| Formula | Symmetry | Method | Result | lab value |
|---|---|---|---|---|
| CdAsI | #63 | rev-vdW-DF2 | density 5.10 g/cm³; energy above competing phases 72 meV/atom; states at Fermi level 0.19 per eV per atom | - |
| rhenium ditelluride | #2 | r2SCAN+rVV10 | density 9.36 g/cm³; energy above competing phases 64 meV/atom; cohesive energy 4.35 eV/atom | ReTe2 (orthorhombic, Pbca): density = 9.712 g/cm³ (calculated from lattice constants) |
| Ca7Bi3N2 | #65 | r²SCAN | density 5.17 g/cm³; energy above competing phases 66 meV/atom; cohesive energy 3.69 eV/atom; states at Fermi level 0.35 per eV per atom | - |
| ordered KBr0.8Cl0.2 | #87 | r2SCAN+rVV10 | density 2.69 g/cm³; energy above competing phases 3 meV/atom; cohesive energy 3.22 eV/atom | - |